First-principles data

Calculations on F6 Hg1 Pd1 Rb1 (C2, No. 5) with r2SCAN yield a magnetic moment per atom of 0.11 μB per atom.
With r2SCAN, we obtain for Co1 P1 Pd5 (P4/mmm, No. 123) a magnetic moment per atom of 0.42 μB per atom.